Calculated properties

Ca1 Ir2 Ti2 [#139] was studied in r2SCAN, where its plasma energy equals 3.34 eV, its Fermi-surface rms average of v_F equals 3.23 ×10⁵ m/s, its interconnect figure of merit ρλ equals 16.0 ×10⁻¹⁶ Ω m², its smallest principal plasma frequency equals 3.14 eV, its largest principal plasma frequency equals 3.71 eV and its resistivity scaling figure of merit ρλ for the best axis equals 13.8 ×10⁻¹⁶ Ω m². La5 Se4 Zn1 [#139] was studied in r2SCAN+rVV10, where its plasma energy equals 2.92 eV, its Fermi-surface rms average of v_F equals 3.74 ×10⁵ m/s, its interconnect figure of merit ρλ equals 25.4 ×10⁻¹⁶ Ω m², its smallest principal plasma frequency equals 1.80 eV, its largest principal plasma frequency equals 3.35 eV and its resistivity scaling figure of merit ρλ for the best axis equals 20.1 ×10⁻¹⁶ Ω m².